Computed values

At the level of a mean-field microkinetic model on rev-vdW-DF2 (worse than guessing on published processes), thermal atomic layer deposition of Mo<sub>5</sub>Si<sub>3</sub> from MoF<sub>6</sub> followed by SiH<sub>2</sub>Cl<sub>2</sub> on the Si-terminated Mo<sub>5</sub>Si<sub>3</sub>(110) surface (doses: 10 Pa for 2 s then 100 Pa for 10 s, with 5 s purges) (remark: this model missed its lab check; some by-products' volatility is assumed; whether it grows is reversed if a metal atom can join or leave the film with one halogen; saturation is unsure, as dense layers rebuild the surface; self-limited growth, off the film's composition; the amount may depend on the film's assumed reach) shows a net number of Mo atoms deposited per unit area per cycle at 300 °C of 4.6 atoms/nm², a net number of Si atoms deposited per unit area per cycle at 300 °C of 9.2 atoms/nm², a net number of Mo atoms deposited per unit area per cycle at 400 °C of 7.6 atoms/nm² and a net number of Si atoms deposited per unit area per cycle at 400 °C of 15 atoms/nm².